DFT results

## Ga2ScCa [P4/mmm]
r²SCAN results
nearest neighbours (Sc–Ga): 2.90 Å
nearest neighbours (Ca–Ga): 3.16 Å